According to r2SCAN on HSE06 geometries, a substitutional hafnium impurity at the lanthanum site paired with an oxygen-site vacancy in hexagonal lanthanum sesquioxide (space group No. 164) (charge 0, spin 1/2, on the O site with 4 La at a mean 2.39 Å, about Cs symmetry, nucleus: La with 7 O at 2.36 to 2.69 Å, 3.9 Å from the atom with the most spin, mean of 2 alike) (remark: hardly checked against measurements for such a metal; this charge is never the stable one; the orbital term is left out, and may be large; the isotropic part lacks core polarization) has a ¹³⁹La isotropic hyperfine coupling constant of 7.24 MHz and a lanthanum-139 axial hyperfine parameter b (with A∥ = a + 2b) of 0.42 MHz.